{"compound": "bare Mo(110)", "system": "ordered monolayer of the carboxylic acid C13H26O2 (R-COOH → RCOO* + ½ H2, R = dodecyl), 4.09 molecules per nm², 2 per cell", "method": "BEEF-vdW on rev-vdW-DF2 geometries", "remark": "not checked against measurements; a carboxylate has bent over, and binds through its carbon too", "per-molecule reaction energy ΔE_r (from the uncoated surface and gaseous reactant, ΔE_r < 0 favorable) [eV]": -2.39}
{"compound": "pristine (100) facet of Cu", "system": "ordered monolayer of the phosphonic acid C12H11O3P (R-PO(OH)2 → RPO3H* + ½ H2, R = biphenyl-4-yl), molecules packed at 3.94 per nm², 2 to a cell", "method": "optB88-vdW on rev-vdW-DF2 geometries", "remark": "not checked against measurements", "per-molecule reaction energy ΔE_r (from the uncoated surface and gaseous reactant, ΔE_r < 0 favorable) [eV]": -2.77}
{"compound": "unmodified HfO₂(1̄11) in the monoclinic phase", "system": "ordered monolayer of the thiol C18H38S (R-SH → RS* + H*, R = octadecyl, H* on a surface anion), molecules packed at 4.58 per nm², 2 to a cell", "method": "optB88-vdW on rev-vdW-DF2 geometries", "remark": "not checked against measurements; protons moved, so the layer isn't quite the equation's product", "per-molecule reaction energy ΔE_r (from the uncoated surface and gaseous reactant, ΔE_r < 0 favorable) [eV]": -3.26}
{"compound": "Al₂O₃(0001) (α phase, clean surface)", "system": "ordered monolayer of the phosphonic acid C6H7O3P (R-PO(OH)2 → RPO3H* + H*, R = phenyl, H* on a surface anion), molecules packed at 3.41 per nm², 2 to a cell", "method": "optB88-vdW on rev-vdW-DF2 geometries", "remark": "not checked against measurements; protons moved, so the layer isn't quite the equation's product; includes a rearrangement of the surface", "per-molecule reaction energy ΔE_r (from the uncoated surface and gaseous reactant, ΔE_r < 0 favorable) [eV]": -4.23}
{"compound": "(101)-oriented α-cristobalite SiO₂ with 4.9 × 10¹⁴ single ≡Si-OH groups per cm²", "system": "ordered monolayer of the silanetriol C11H27NO3Si (O-H* + R-Si(OH)3 → O-Si(OH)2R* + H2O, R = 11-aminoundecyl), molecules packed at 4.9 per nm², 2 to a cell", "method": "rev-vdW-DF2", "remark": "not checked against measurements; the silanes aren't cross-linked", "per-molecule reaction energy ΔE_r (from the uncoated surface and gaseous reactant, ΔE_r < 0 favorable) [eV]": -1.56, "energy change per unit area on reaction of the gas with the uncoated surface (negative if energy is released) [eV/nm²]": -7.7}
{"compound": "anatase-type TiO₂ with a clean exposed (101) plane", "system": "ordered monolayer of the carboxylic acid C5H10O2 (R-COOH → RCOO* + H*, R = butyl, H* on a surface anion), molecules packed at 2.58 per nm², 1 to a cell", "method": "optB88-vdW on rev-vdW-DF2 geometries", "remark": "not checked against measurements", "per-molecule reaction energy ΔE_r (from the uncoated surface and gaseous reactant, ΔE_r < 0 favorable) [eV]": -1.84}
{"compound": "pristine (0001) facet of Ru", "system": "ordered monolayer of the amine C6H7N (R-NH2 → RNH2*, R = phenyl), molecules packed at 3.17 per nm², 1 to a cell", "method": "r2SCAN+rVV10 on rev-vdW-DF2 geometries", "remark": "not checked against measurements", "per-molecule reaction energy ΔE_r (from the uncoated surface and gaseous reactant, ΔE_r < 0 favorable) [eV]": -1.50, "work function Φ of the uncoated substrate [eV]": 5.17}
{"compound": "pristine (110) facet of W", "system": "ordered monolayer of the phosphonic acid C12H27O3P (R-PO(OH)2 → RPO3* + H2, R = dodecyl), molecules packed at 3.54 per nm², 1 to a cell", "method": "rev-vdW-DF2", "remark": "not checked against measurements", "per-molecule reaction energy ΔE_r (from the uncoated surface and gaseous reactant, ΔE_r < 0 favorable) [eV]": -4.25, "energy change per unit area on reaction of the gas with the uncoated surface (negative if energy is released) [eV/nm²]": -15.0, "work function Φ of the uncoated substrate [eV]": 5.07}
{"compound": "pristine TiN(100)", "system": "ordered monolayer of the thiol C11H24OS (R-SH → RS* + ½ H2, R = 11-hydroxyundecyl), molecules packed at 3.2 per nm², 2 to a cell", "method": "BEEF-vdW on rev-vdW-DF2 geometries", "remark": "not checked against measurements", "per-molecule reaction energy ΔE_r (from the uncoated surface and gaseous reactant, ΔE_r < 0 favorable) [eV]": -1.62, "work function Φ of the uncoated substrate [eV]": 3.14}
{"compound": "pristine (0001) facet of Co", "system": "ordered monolayer of the sulfonic acid C8H18O3S (R-SO3H → RSO3* + ½ H2, R = octyl), molecules packed at 4.76 per nm², 1 to a cell", "method": "optB88-vdW on rev-vdW-DF2 geometries", "remark": "not checked against measurements", "per-molecule reaction energy ΔE_r (from the uncoated surface and gaseous reactant, ΔE_r < 0 favorable) [eV]": -2.32}